Simulation summary

one Ag atom on defect-free freestanding single-layer GaSe | HSE06+rVV10 on r2SCAN+rVV10 geometries (remark: not checked against measurements) | penetration barrier through the sheet from the landing site 1.32 eV
one Li adatom on unsupported graphene with one missing C atom, under 6% biaxial tension | RPBE on r2SCAN+rVV10 geometries (remark: not checked against measurements; leaving the opening costs more) | penetration barrier through the sheet from the landing site 1.23 eV
single Pt adatom on suspended single-layer 1H-MoS2 in which one vertical S pair is replaced by O | rev-vdW-DF2 on r2SCAN+rVV10 geometries (remark: not checked against measurements) | penetration barrier through the sheet from the landing site 3.84 eV
Ti adatom on a free-standing 1T-HfS2 monolayer containing a single top-layer S vacancy | RPBE on r2SCAN+rVV10 geometries (remark: not checked against measurements; may not be converged) | ΔE‡ for downward passage through the sheet, relative to the landing site on the upper face 1.88 eV | out-of-plane diffusion barrier across the sheet from the bottom side, from the landing site 2.45 eV
Al single atom + V_Te(top) in free-standing 1H-MoTe2 monolayer | rev-vdW-DF2 on r2SCAN+rVV10 geometries (remark: not checked against measurements) | ΔE‡ for downward passage through the sheet, relative to the landing site on the upper face 3.19 eV | out-of-plane diffusion barrier across the sheet from the bottom side, from the landing site 1.23 eV
one Zn atom on free-standing monolayer 1H-TaS2 with O in place of one S of the upper face | RPBE on rev-vdW-DF2 geometries (remark: not checked against measurements) | ΔE‡ for downward passage through the sheet, relative to the landing site on the upper face 3.02 eV | out-of-plane diffusion barrier across the sheet from the bottom side, from the landing site 3.28 eV
Mg single atom on defective free-standing 1H-MoSe2 monolayer with a seven-atom vacancy (1 Mo + its 6 Se neighbours) | r2SCAN+rVV10 (remark: not checked against measurements; the empty opening is metastable; the atom falls into the opening, which then holds it; a hop in from further out wasn't calculated; leaving the opening costs more) | penetration barrier through the sheet from the landing site 0.00 eV
Re adatom on a free-standing 1H-WSe2 monolayer with a V_Se2 column vacancy (top and bottom Se of the same column missing) | HSE06+rVV10 on r2SCAN+rVV10 geometries (remark: not checked against measurements; leaving the opening costs more) | penetration barrier through the sheet from the landing site 1.13 eV | through-plane migration barrier across the sheet from the deepest site 1.30 eV
one Cu atom on a free-standing octahedral (1T) TiS2 monolayer missing one S atom from the upper face and a nearest S atom from the lower face | HSE06+rVV10 on r2SCAN+rVV10 geometries (remark: not checked against measurements; the empty opening is metastable; a trap on the path costs more to leave; assumes that the spin changes freely) | penetration barrier through the sheet from the landing site 0.41 eV
lone molybdenum adatom on suspended monolayer graphene with a carbon monovacancy | rev-vdW-DF2 on r2SCAN+rVV10 geometries (remark: not checked against measurements; leaving the opening costs more) | penetration barrier through the sheet from the landing site 4.24 eV
one Ni atom on free-standing monolayer h-BN with a four-atom hole (one N and its three neighbours) whose 6 rim atoms are replaced by O | HSE06+rVV10 on r2SCAN+rVV10 geometries (remark: not checked against measurements) | penetration barrier through the sheet from the landing site 0.45 eV
Au adatom on a free-standing 1T-HfS2 monolayer containing a single top-layer S vacancy | HSE06+rVV10 on r2SCAN+rVV10 geometries (remark: not checked against measurements) | ΔE‡ for downward passage through the sheet, relative to the landing site on the upper face 4.02 eV | out-of-plane diffusion barrier across the sheet from the bottom side, from the landing site 1.00 eV
one Y atom on free-standing single-layer 1H-MoS2 with 3 vacant S columns around one ring | r2SCAN+rVV10 (remark: not checked against measurements; leaving the opening costs more) | penetration barrier through the sheet from the landing site 3.23 eV
Li single atom + V_S(top) in free-standing 1H-NbS2 monolayer | rev-vdW-DF2 (remark: not checked against measurements; from below, a trap on the path costs more to leave) | ΔE‡ for downward passage through the sheet, relative to the landing site on the upper face 3.30 eV | out-of-plane diffusion barrier across the sheet from the bottom side, from the landing site 3.07 eV
Mg adatom on a free-standing 1T-TiS2 monolayer containing a single top-layer S vacancy | RPBE on r2SCAN+rVV10 geometries (remark: not checked against measurements; a trap on the path costs more to leave; assumes that the spin changes freely) | ΔE‡ for downward passage through the sheet, relative to the landing site on the upper face 1.49 eV | out-of-plane diffusion barrier across the sheet from the bottom side, from the landing site 2.07 eV
one cadmium atom on free-standing graphene with a six-atom hole (one ring) whose 6 rim atoms each carry one hydrogen atom | rev-vdW-DF2 on r2SCAN+rVV10 geometries (remark: not checked against measurements) | penetration barrier through the sheet from the landing site 2.56 eV
one Sb atom on unsupported monolayer h-BN with a di-vacancy defect | HSE06+rVV10 on r2SCAN+rVV10 geometries (remark: not checked against measurements; leaving the opening costs more) | penetration barrier through the sheet from the landing site 1.37 eV
one K atom on free-standing monolayer h-BN with a single N vacancy | RPBE on r2SCAN+rVV10 geometries (remark: not checked against measurements) | ΔE‡ for downward passage through the sheet, relative to the landing site on the upper face 7.67 eV | out-of-plane diffusion barrier across the sheet from the bottom side, from the landing site 7.67 eV
Ti adatom on free-standing DV-graphene with 4 rim C atoms exchanged for N | r2SCAN+rVV10 (remark: not checked against measurements; leaving the opening costs more) | penetration barrier through the sheet from the landing site 0.35 eV
single In atom on freestanding pristine monolayer 1H-MoSe2 | HSE06+rVV10 on r2SCAN+rVV10 geometries (remark: not checked against measurements) | penetration barrier through the sheet from the landing site 4.47 eV
one Ni atom on free-standing monolayer InSe with one Se vacancy in the upper face | HSE06+rVV10 on r2SCAN+rVV10 geometries (remark: not checked against measurements; from below, a trap on the path costs more to leave) | ΔE‡ for downward passage through the sheet, relative to the landing site on the upper face 0.87 eV | out-of-plane diffusion barrier across the sheet from the bottom side, from the landing site 0.50 eV
one Fe atom on free-standing graphene with a 21.8° tilt boundary of pentagons and heptagons | r2SCAN+rVV10 (remark: not checked against measurements) | penetration barrier through the sheet from the landing site 4.12 eV
one Mn atom on defect-free freestanding single-layer 1T-PtSe2 | rev-vdW-DF2 on r2SCAN+rVV10 geometries (remark: not checked against measurements; may not be converged; a trap on the path costs more to leave; assumes that the spin changes freely) | penetration barrier through the sheet from the landing site 0.72 eV
one V atom on free-standing monolayer 1H-MoS2 with one S vacancy in the upper face | r2SCAN+rVV10 (remark: not checked against measurements) | ΔE‡ for downward passage through the sheet, relative to the landing site on the upper face 3.45 eV | out-of-plane diffusion barrier across the sheet from the bottom side, from the landing site 2.06 eV